Within LAK on r2SCAN geometries, a Ga atom (bonded to 4 O; 3.41 Å from the defect) at interstitial H (charge -1; as H on metal; nearest metals In at 1.9 Å, In at 2.0 Å, Ga at 3.2 Å, Ga at 3.3 Å and Ga at 3.4 Å) in amorphous InGaZnO4 (remark: such values missed their lab check; a learned potential made the glass; usually not the lowest form at this charge; includes a lasting rearrangement of the glass) is found to have a ⁷¹Ga quadrupole coupling constant (C_Q) of 22.9 MHz.